formula; symmetry; theory; remark; result
InBa₂O₄; I4/mmm; SevenNet-l3i5 (machine-learned potential); without LO-TO splitting; top optical phonon 530 cm-1
Al₂InNAs₂; I4̄m2; PBEsol; -; computed gap between filled and empty levels 0.000 eV